Computed values

r2SCAN+D4 gives As2TeSe2 (Cm, no. 8) a net magnetic moment of 0.00 μB/atom.
r2SCAN predicts that CaC2O5 (Cc, no. 9) has a net magnetic moment of 0.00 μB/atom.
r2SCAN gives Sr2SiP4 (I-42d, no. 122) a net magnetic moment of 0.00 μB/atom.
r2SCAN predicts that Ba3CuMnSbO9 (Cmc21) has a net magnetic moment of 0.00 μB/atom.